Simulation summary

GaSc3CN in P-3m1, No. 164, W at the Sc position (W_Sc) (next to 3 C), 1 of 18 replaced; optB88-vdW; D(E) averaged from about 0.4 eV below to about 0.4 eV above EF 0.414 states/eV per atom